Simulation summary

Q: What does DFT (LDA) give for 1T-HfSe2 (space group P-3m1) (-1.6% uniaxial strain along [1-100])?
A: The min. optical phonon freq. at Γ (imag. as negative) is 104.3 1/cm.

Q: What does MACE-MPA-0 (machine-learned potential) give for barium yttrium oxide (BaY₂O₄) (space group #227)?
A: The incompressibility is 101 GPa.